DFT results

| Compound | Symmetry | System | Theory | Remark | Result |
|---|---|---|---|---|---|
| Hf4Sn2SiGeO16 | Pmmm | -0.5% uniaxial strain along [010] | PET-OMat-S (machine-learned potential) | - | cell volume per atom 11.7 Å^3/atom |
| orthorhombic Ni3Zn3GaSb | Amm2, No. 38 | P = 8 GPa | DFT-PBEsol | - | cell volume per atom 12.7 Å^3/atom |
| tetragonal Sr2BiNbO6 | P4/mmm, No. 123 | - | SevenNet-0 (machine-learned potential) | - | cell volume per atom 15.6 Å^3/atom |
| hexagonal TiAl (titanium monoaluminide) | P-6m2, No. 187 | - | DFT-PBE | without LO-TO splitting | ω_max(Γ) 336 cm⁻¹ |